Simulation summary

According to r²SCAN, Gd₂AlGe₂H (P4/mbm) has a largest atomic moment of 7.04 μB, a magnetisation of 0.00 T, a size of the spin polarisation at Fermi level of 0.0 % and a lead of parallel spins over the best other order of -57.7 meV per magnetic atom.